Calculated properties

| formula | space group | theory | result |
|---|---|---|---|
| CsKPtBi2 | #51 | r²SCAN+rVV10 | average volume of cesium atoms by Bader partitioning 42.0 Å³; average volume of potassium atoms by Bader partitioning 22.1 Å³; average volume of platinum atoms by Bader partitioning 28.2 Å³; average volume of bismuth atoms by Bader partitioning 46.2 Å³ |
| B1 radium sulfide | - | r²SCAN+rVV10 | average volume of radium atoms by Bader partitioning 32.5 Å³; average volume of sulfur atoms by Bader partitioning 38.9 Å³ |
| lithium metaphosphate | #14 | DFT-r2SCAN | average volume of lithium atoms by Bader partitioning 3.3 Å³; average volume of phosphorus atoms by Bader partitioning 2.9 Å³; average volume of oxygen atoms by Bader partitioning 17.4 Å³ |
| TiCoPt2 | #139 | DFT-r2SCAN | average volume of titanium atoms by Bader partitioning 8.8 Å³; average volume of cobalt atoms by Bader partitioning 11.2 Å³; average volume of platinum atoms by Bader partitioning 18.3 Å³ |